Calculated properties

| crystal | space group | case | method | remark | result |
|---|---|---|---|---|---|
| alpha-quartz silica | P3_221 | Cu_i–Zr_Si, charge +2, spin 1/2, about C1 symmetry, nucleus: O with 1 Si at 1.66 Å, 1 Cu at 1.88 Å and 1 Zr at 2.06 Å, 1.88 Å from the atom with the most spin | HSE | - | smallest-magnitude principal value of the ¹⁷O hyperfine tensor -17.7 MHz; principal component of A(¹⁷O) with the second-largest magnitude -17.9 MHz; ¹⁷O HFC principal value A_ii (greatest in magnitude) -56.1 MHz; core-polarization contribution to the ¹⁷O isotropic hyperfine coupling constant 9.43 MHz |
| diplatinum silicide | I4/mmm | unsupported nanowire of diameter 0.45 nm with its axis along [100], made, 4 atoms per repeat, as Pt2Si2 | r²SCAN | this method missed its lab check on elements' work functions; counted from a Fermi level inside its gap | work function Φ 5.12 eV |
| bare monoclinic-phase HfO2 (-111) substrate | - | Cl atom (in Cl4Nb; bonded to Nb) of reacted NbCl5 (split into Cl4Nb (on Hf and O) and Cl (on Hf)), coverage 0.76 per nm² | HSE06 ΔSCF on r²SCAN+rVV10 geometries | not checked against measurements; other products may be lower | Cl 2p3/2 CLS relative to gas-phase NbCl5 (Cl bonded to Nb, averaged over 5 atoms) -1.71 eV |
| Al/o-HfO2/Al stack in short circuit ((001)-oriented Pca2_1 film, (111)-oriented metal) | - | 8 cation planes thick, fcc Al strained to fit the film, abrupt single-domain model, polarization counted from cubic fluorite | TASK on r²SCAN+rVV10 geometries | the same calculation in r2SCAN+rVV10 missed its lab check; the electrode is strained by up to 7.3%; includes any change in the interface's bonding | change in electron Schottky barrier height on polarization reversal (P away from minus toward the electrode) -0.28 eV |
| baddeleyite (zirconium dioxide) | - | Sc_Zr, charge 0, spin 1/2, about C1 symmetry, nucleus: Sc with 7 O at 2.06 to 2.35 Å, part of the defect, 2.2 Å from the atom with the most spin | DD-PBE0 on HSE06 geometries | not checked against measurements; a lower, rearranged state exists | C_Q(⁴⁵Sc) -13.0 MHz |
| (0001) surface of β-Si3N4 bearing 6.0 OH and 6.0 NH per square nanometer | - | band of the antisymmetric C-H stretch of CH3 bonded to N (the higher in wavenumber of 2 such; 3 modes per cell) at the reacting site after the step O-H* + Hf(NMe2)4 → O-Hf(NMe2)3* + HNMe2, 1.5 nm² cell | rev-vdW-DF2 | not checked against measurements; the product may have lower forms | per-cell infrared absorption intensity for light polarized normal to the surface 1.4 km/mol |
| bare Ge(100) slab with p(2×2) dimer buckling | - | N atom (bonded to H, N and C) of intact adsorbed benzotriazole, coverage 0.78 per nm² | r²SCAN on r²SCAN+rVV10 geometries | less sure, as electrons probably drifted into a level that the hole pulls down | N Bader charge (core-hole state, incl. hole charge) -0.95 e; adsorbate's uptake of Bader electrons in response to core ionisation (overstates the charge transfer) 0.41 |
| orthorhombic (Pca2_1) Hf0.5Zr0.5O2(001) ferroelectric capacitor with O-terminated RuO2(100) electrodes at zero bias | - | 8 cation planes thick, ordered alloy, rutile RuO2 strained to fit the film, abrupt single-domain model, polarization counted from cubic fluorite, with 1/2 O removed and 1/2 F added for each outermost cation at its top interface | PBEsol with a finer k-mesh on r²SCAN+rVV10 geometries | not checked against measurements; an electrode reconstructed; an energy is sensitive to spin | energy per unit area for upward polarization relative to downward 0.30 J m-2 |
| aqueous Ge–Ge bond scission in the Ge model cluster Ge(GeH3)(OH)2–GeH3 by HF | - | 6 further explicit waters, etchant at 1 mol/L, associative path | LC-ωPBE-D3(BJ)/SMD//B3LYP-D4 | this method missed its lab check; ωB97M-V's barriers for Ge and SiGe are far above those from measured etch rates | Δ‡G at 25 °C (greatest increase from the reactants or any preceding local minimum) 147.0 kJ/mol; common logarithm of the transition-state theory (TST) rate per bond per second in 1 molar etchant at 25 °C -13.0 |
| Ge–O bond-breaking reaction in the etching of SiGe oxide by aqueous HF with H3O⁺, modeled by the Ge(OH)F2-OSiH3 cluster | - | 3 further explicit waters, etchant at 1 mol/L, its parts already together, an alternative to the lowest path found, associative path | LC-ωPBE-D3(BJ)/SMD//B3LYP-D4 | this method missed its lab check; rough, as a constrained structure stands in for a saddle | Δ‡G at 25 °C (greatest increase from the reactants or any preceding local minimum) 48.8 kJ/mol |
| alpha-aluminum oxide | R-3c | Zr_Al–La_Al, charge +2, spin 1/2, about C1 symmetry, nucleus: Al with 6 O at 1.78 to 2.03 Å, 1.97 Å from the atom with the most spin | DD-PBE0 on HSE06 geometries | the isotropic part lacks core polarization | a_iso(²⁷Al) -14.4 MHz; axial part b of the aluminum-27 hyperfine interaction (A∥ = A_iso + 2b) 0.61 MHz |
| zinc-blende boron phosphide | - | H_P, charge +2, H relaxed off the site, no free-carrier scattering | r²SCAN + T-matrix and Boltzmann transport | this method missed its lab check on dopants that give free carriers; rough, as it's largely extrapolated to long waves | lattice part of the thermal conductivity at 300 K with 1 × 10²¹ defects per cm³ 42.0 W/mK |
| MgO | Fm-3m | Ga on Mg's site next to interstitial H, charge +1, spin 1/2, about C4v symmetry, nucleus: Ga with 1 H at 1.70 Å and 5 O at 1.85 to 2.12 Å, part of the defect, 1.7 Å from the atom with the most spin | r²SCAN on HSE06 geometries | this charge is never the stable one | ⁶⁹Ga nuclear quadrupole coupling eQV_zz/h -48.9 MHz; site spin magnetisation (Voronoi-cell integration) 0.204 electrons |
| amorphous oxide of In and Zn in the atomic ratio 1:1 | - | In atom (bonded to 6 O; 3.90 Å from the defect) at interstitial H (charge +1; as a hydroxyl; nearest metals Zn at 2.3 Å, Zn at 2.3 Å, Zn at 2.6 Å, In at 2.6 Å and In at 2.8 Å) | r²SCAN | not checked against measurements; a learned potential made the glass; without the cell's charged background, about 0.2 eV higher per unit of positive charge; with the core hole its sign may differ | initial-state In 1s binding energy relative to the average for indium in the defect-free film -0.24 eV; initial-state In 1s core-level shift (CLS) from the same atom's binding energy in the pristine structure 0.02 eV |
| bare Ag(111) | - | ordered monolayer of the carboxylic acid C12H25NO2 (R-COOH → RCOO* + ½ H2, R = 11-aminoundecyl), 4.63 molecules per nm², 1 per cell | optB88-vdW on rev-vdW-DF2 geometries | not checked against measurements | monolayer formation energy per molecule from the uncoated substrate and the vapor (negative values favorable) -1.69 eV |
| TDMAT on clean Pd(111) | - | coverage 0.95 per nm², intact | vdW-DF2 | - | shortest bond from adsorbate N to surface Pd 2.26 Å |
| F/Mo(100) at a coverage of 5.1 atoms/nm² | - | recoil ejection of Mo from the surface, kick along the outward normal to the Mo atom, which has 9 Mo-Mo and 1 Mo-F bonds to the surface and lies 1.48 Å below the highest atom, 0.79 nm² cell at 0 K, one trajectory after a recoil of 7.082 eV | r²SCAN molecular dynamics | - | restoring force on Mo at 15.25 fs 4.86 eV/Å; restoring force on Mo at 32.52 fs 2.21 eV/Å; restoring force on Mo at 51.16 fs 1.65 eV/Å; restoring force on Mo at 74.04 fs 1.53 eV/Å; restoring force on Mo at 103.46 fs 1.10 eV/Å; restoring force on Mo at 136.15 fs 0.75 eV/Å |
| single-layer MoS2 with 8.6 adsorbed Cl atoms per nm² | - | 1.40 nm² cell | r²SCAN+rVV10 | a rebuilt layer, which a real surface needn't reach; its electronic state is in doubt | Bader charge before modification (mean), lifted surface Mo bonded to 4 added Cl 1.33 e; final mean Bader charge on lifted surface Mo with 4 bonds to added Cl 1.93 e; mean intact Mo–S back-bond length prior to modification for a raised surface Mo atom that binds 4 added Cl 2.403 Å; Mo–S bond length following modification, averaged over the intact back bonds of raised surface Mo bonded to 4 added Cl 2.374 Å |
| two H on one O site, (2H)_O, in amorphous InGaZnO4 with a low density of 4.75 g/cm³ | - | mean over sites | DD-PBE0 | a learned potential made the glass; not checked against measurements | lowest barrier for a single H hop between metal atoms, charge state 0 0.82 eV |
| 2H-WSe2 | P63/mmc | O on Se's site next to a vacancy of Se, 2H polytype, at the measured lattice, charge 0, C3v symmetry, local vibrational mode: the highest of 2 | RPBE | - | harm. freq. 549 cm^-1 |
| bare 4H-SiC(11-20) | - | Cl atom (in BCl2; bonded to B, and to Si of the surface) of reacted BCl3 (split into BCl2 (on C and Si) and Cl (on Si)), coverage 0.93 per nm² | r²SCAN ΔSCF on r²SCAN+rVV10 geometries | not checked against measurements; other products may be lower | Cl 2p3/2 XPS chemical shift referenced to the Cl atom bonded to B in the free BCl3 molecule -0.58 eV; initial-state contribution to the Cl 2p3/2 core-level shift relative to Cl bonded to B in gas-phase BCl3 1.63 eV; final-state contribution to the Cl 2p3/2 core-level shift relative to Cl bonded to B in gas-phase BCl3 -2.21 eV |
| monoclinic gallium(III) oxide | - | Ti_Ga–Li_Ga, charge +2, spin 3/2, on the Ga site with 4 O at a mean 1.84 Å and the Ga site with 6 O at a mean 2.00 Å, about Cs symmetry, nucleus: O with 1 Li at 1.93 Å and 2 Ga at 2.03 Å, with the most spin | HSE | the ground state is unsure | Fermi contact hyperfine coupling a_iso of ¹⁷O -16.3 MHz; ¹⁷O anisotropic hfi parameter (A∥ − a)/2 -44.8 MHz; quadrupolar coupling constant χ of oxygen-17 -14.9 MHz; quadrupolar asymmetry parameter η_Q 0.17; site spin magnetisation (Voronoi-cell integration) 0.932 electrons; atomic s spin population ρ_s (PAW sphere) 0.013 electrons |
| amorphous oxide of In and Ga in the atomic ratio 2:1 | - | O atom (bonded to 3 In and 1 Ga; 3.55 Å from the defect) at interstitial H (charge -1; as a hydroxyl; nearest metals Ga at 2.4 Å, In at 2.6 Å, Ga at 2.8 Å, In at 3.0 Å and In at 3.1 Å) | r²SCAN | not checked against measurements; a learned potential made the glass; metals trap two of the electrons, and in HSE06 such forms are almost never as stable as charge +1; without the cell's charged background, about 0.2 eV higher per unit of positive charge; with the core hole its sign may differ | initial-state O 1s binding energy relative to the average for oxygen in the defect-free film 0.28 eV; initial-state O 1s core-level shift (CLS) from the same atom's binding energy in the pristine structure -0.10 eV |
| gaseous MoCl5(OMe2) | - | name: pentachloro(dimethyl ether)molybdenum | G0W0@ωB97X-D3(BJ)//ωB97X-D3(BJ) | not checked against measurements | binding energy of occupied level 7, counted from the highest, with levels of like energy grouped 11.8 eV; binding energy of occupied level 8, counted from the highest, with levels of like energy grouped 12.5 eV; binding energy of occupied level 9, counted from the highest, with levels of like energy grouped 12.9 eV; binding energy of occupied level 10, counted from the highest, with levels of like energy grouped 13.2 eV; binding energy of occupied level 11, counted from the highest, with levels of like energy grouped 13.6 eV; binding energy of occupied level 12, counted from the highest, with levels of like energy grouped 13.9 eV |